Ba2UZnO6 in Fm-3m (+3% biaxial strain in the (001) plane) was studied in EV93, where its theoretical smallest direct gap equals 1.676 eV.
Within HSE06, Pd5Zn3 in Cmmm is found to have a DOS near EF (about ±0.2 eV) of 0.200 states/eV per atom.
BaAg2CuF8 in I-4 (at 15 GPa) was studied in PBEsol, where its magnetization M equals 0.07 μ_B/atom.
Within PBEsol+DMFT, MgPd5Cu2 in I4/mmm is found to have a largest lasting magnetic moment of any d shell in the paramagnetic regime of 0.033 Bohr magnetons, a largest instantaneous d-shell magnetic moment of 0.538 Bohr magnetons and a m*/m_band of 1.029.
C12H4N2O2 in P-1 was studied in r²SCAN+D3(BJ) (remark: doubtful: the gap is so narrow that the bands may be inverted), where its hole effective mass mh* harmonically averaged over directions equals 3.139 m0.
PdAuIn in I4mm (-1.5% [001] uniaxial strain) was studied in r²SCAN-L, where its atomic volume equals 18.1 Å³ per atom.
Within HSE06, L12 TiPt3 (-3% [110] uniaxial strain) is found to have a mean magnitude of the group velocity on the Fermi surface of 3.644 10⁵ m/s.
Within PBEsol, FeSn2TaO8 in Immm (remark: not the ground state) is found to have a compression modulus of 198 GPa.
Na2CdGeSe3Te in Cm was studied in r2SCAN (remark: doubtful), where its hole effective mass mh* harmonically averaged over directions equals 0.874 m0.
LaCrO3 in Imma was studied in PBEsol, where its polycrystalline transverse sound velocity equals 2.737 km/s and its ΘD (elastic) equals 409.0 K.
Ta2RhAuCo2Cd2 in P-4m2 (under biaxial strain of +1% in the (110) plane) was studied in PBEsol, where its magnetization M equals 0.13 μ_B/atom.
Within PBEsol, an ultrathin sheet of ordered SnS0.5Se0.5 (under an in-plane biaxial strain of +0.75%) (remark: doubtful) is found to have an average electron effective mass of 0.14 m0.